DFT results

When pyrophanite (manganese titanate) (+2.25% [1-100]/[11-20] shear strain) is calculated with DFT-PBE (remark: doubtful), the electron band mass is 2.43 mₑ.
When ordered Hf0.5Ti0.5O2 (space group P2_1/m, No. 11) ((010) biaxial strain, ε = +2.4%) is calculated with DFT-PBE, the electron band mass is 1.47 mₑ.
We ran PBEsol+D3 on AlBN2 (space group P-4m2, No. 115) ((100) biaxial strain, ε = -2%) and found that its electron band mass is 0.42 mₑ.
When ZrSnSSe3 (space group P3m1) (-2.4% biaxial strain in the (0001) plane) is calculated with r2SCAN+D3(BJ), the electron band mass is 0.42 mₑ.
When SrPbZr2O6 (space group Pmm2) (at 2.5 GPa) is calculated with DFT-PBEsol (remark: doubtful), the electron band mass is 1.27 mₑ.
When Rb2AgSbCl6 (space group Fm-3m) (-2.4% biaxial strain in the (111) plane) is calculated with DFT (LDA), the electron band mass is 0.35 mₑ.
We ran revPBE+D3 on Cd6SSe2Te3 (space group Cm, No. 8) and found that its electron band mass is 0.06 mₑ.
We ran rev-vdW-DF2 on Hf2ZrSSe5 (space group P3m1, No. 156) (remark: doubtful: the gap is so narrow that the bands may be inverted) and found that its electron band mass is 0.50 mₑ.
We ran DFT (LDA) on Ti3Se2O4 (space group C2) (remark: doubtful) and found that its electron band mass is 1.34 mₑ.
When GeCO4 (space group Cc, No. 9) is calculated with DFT-PBEsol, the electron band mass is 0.65 mₑ.
We ran rSCAN on the gallium aluminum arsenide Ga2AlAs3 (space group I-4m2, No. 119) and found that its electron band mass is 0.08 mₑ.
In the lab, Si3N4 (amorphous) shows an electron mass of 0.5 m_e (film, approximate value). When α-silicon nitride (ε_biax = +3% in the (0001) plane, all other strains zero) is calculated with GFN1-xTB (tight binding), the electron band mass is 0.82 mₑ.